At the DFT-r2SCAN level, Cl replacing P (Cl_P) (next to 6 Cr and 3 Nb) in NbCrP (space group P31m) (1/9 substitution) shows an energy of substitution of 3.98 eV.
According to DFT-PBEsol, Zn replacing In (Zn_In) (site 3 of 4) in ordered In0.8Al0.2P0.8As0.2 (space group Imm2) (1/12 substitution) has an energy of substitution of 0.64 eV.
According to MACE-MPA-0 (machine-learned potential), I replacing Te (I_Te) in Cu2HgGeSe2Te2 (space group C2) (1/8 substitution) has an energy of substitution of 0.12 eV.
According to DFT-r2SCAN, W replacing In (W_In) in AISe (AgInSe2) (space group R-3m) (1/7 substitution) has an energy of substitution of 2.35 eV.
According to PET-OMat-S (machine-learned potential), Br replacing S (Br_S) (site 6 of 7) in ordered W0.75Mo0.25S1.75Se0.25 (space group Pm) (1/28 substitution) (remark: doubtful: it includes the strain energy of another functional's geometry) has an energy of substitution of 1.35 eV.
At the r2SCAN+D3(BJ) level, Ga replacing Zn (Ga_Zn) (site 1 of 2) in ScZr5Zn4 (space group P4/mmm) (1/16 substitution) shows an energy of substitution of -0.60 eV.
According to rVV10, Bi replacing Hf (Bi_Hf) (13-fold site) in Hf3Te2 (space group I4/mmm) (1/15 substitution) has an energy of substitution of 1.27 eV.
At the DFT-PBEsol level, W substituting for Ti in Ti2GaC MAX phase (space group P63/mmc) (1 in 16) shows an energy of substitution of 0.70 eV.